{"compound": "(0001)-oriented Li5In4 surface", "space_group": "P-3m1, trigonal", "system": "terminated by a half layer of Li, with Li and In beneath", "method": "DFT (r2SCAN)", "tensile surface stress averaged over directions [N/m]": 0.5}
{"compound": "AgCdInS3", "space_group": "Cm, monoclinic", "system": "Cd-on-In antisite defect, in the growth that favours it most", "method": "r2SCAN+rVV10 with HSE06 band edges", "remark": "further charges may be stable", "formation energy with Fermi level at valence band top (charge +1) [eV]": 1.57, "formation energy with Fermi level at valence band top (charge -1) [eV]": 0.98}
{"compound": "(10-11)-oriented CaNi2Si surface", "space_group": "P6_3/mmc, hexagonal", "system": "Ni-terminated, with Ni and Ca beneath", "method": "DFT (r2SCAN)", "work function [eV]": 3.74}
{"compound": "c-indium oxide", "system": "H-W pair (H(i)–W(In))", "method": "hybrid DFT (HSE06)", "remark": "at or just beyond a band edge in HSE06", "transition level above valence band (+3/+1) [eV]": 2.84, "transition level below conduction band (+3/+1) [eV]": -0.24}